DFT (r2SCAN) run on TiN (Fm-3m), in shear on (001) along [110], other stresses relaxed finished: d(Ti–N) of the most stretched bond at shear strain γ = 17.5% = 2.173 angstrom, d(Ti–N) of the most stretched bond at shear strain γ = 21% = 2.203 angstrom, d(Ti–N) of the most stretched bond at shear strain γ = 24.5% = 2.242 angstrom, d(Ti–N) of the most stretched bond at shear strain γ = 28% = 2.291 angstrom, d(Ti–N) of the most stretched bond at shear strain γ = 31.5% = 2.350 angstrom